Simulation summary

Crystal; Space group; System; Method; Remark; Result
WMoS2Te2; #187; Cr replacing W (Cr(W)), 1 out of 4; rev-vdW-DF2; doubtful; "cell spin magnetic moment 0.241 μ_B; largest on-site spin moment 0.376 μ_B"
HgZn3S4; #115; neutral S on the Hg site (S(Hg)), biaxially strained by +1.2% in the (001) plane (ordered-cell indices), supercell of 32 atoms; DFT (PBEsol); -; "average outward breathing displacement of the defect's nearest neighbours -0.043 Å; maximum host-atom displacement 0.532 Å"
CeCo2Si2(100) slab; #139; d_slab = 5.8 Å; r2SCAN+rVV10; -; specific surface energy 2.4 J m-2
NaMoSO(11-20) slab; #160; d_slab = 6.1 Å; r2SCAN+rVV10; doubtful: the cells may differ in a second way, such as a distortion that only some of them made, so their differences needn't come from the stated change; calculated VBM–CBM gap 0.2 eV
Al4SbAs3; P-43m; neutral Sb vacancy, 32-atom cell; PBEsol0; doubtful; "cell spin magnetic moment 0.500 μ_B; largest on-site spin moment 0.024 μ_B"
Al2AsN(010) slab; #8; d_slab = 5.4 Å; DFT (PBEsol); -; E_vac − E_CBM 3.7 eV
copper (Cu); #225; (001) surface plane, d_slab = 14.3 Å; r2SCAN+rVV10; -; density of electronic states g(E) within roughly 0.2 eV on either side of the Fermi level 0.304 states/eV per atom
WMoS4; #164; Bi replacing Mo (Bi(Mo)), 1 out of 8; DFT-LDA; doubtful; cell spin magnetic moment 0.901 μ_B
CoCuAl; F-43m; -; DFT (PBEsol); without LO-TO splitting; highest-frequency Γ mode without LO–TO splitting 314 cm⁻¹
Mn2AlSb; -; (100)-oriented slab, thickness ≈ 10 Å, indices referred to the ordered cell, As substituted for the outermost Sb; r2SCAN meta-GGA; -; work function 4.2 eV
Ta3Nb2C5; #166; -; SCAN; doubtful: it includes the strain energy of another functional's geometry; heat of formation -0.6 eV per atom
Th2Ga; #140; Si replacing Ga (Si(Ga)), 1 out of 8; PET-OMat-S (machine-learned potential); -; substitutional energy -0.4 eV
WSBr; #216; -; DFT (PBE); doubtful; m_h* (harmonic average over directions) 3.761 m_e
CoCu3; #63; Au replacing Cu (Au(Cu)) (next to 2 Co and 10 Cu), 4.17% Au-doped; DFT (PBEsol); -; "lattice parameter a 7.276 Å; b 7.079 Å; cell length c 3.521 Å; average bond length at the dopant site (12 nearest neighbors) 2.589 Å; relative change in volume per atom 1.885 %"
HgZnSeTe; #160; -; DFT-LDA; -; V/N 27 Å^3/atom
AlNbN2Br2; #6; atomically thin sheet, 2-layer stack; rSCAN; -; calculated lowest direct bandgap 2.105 eV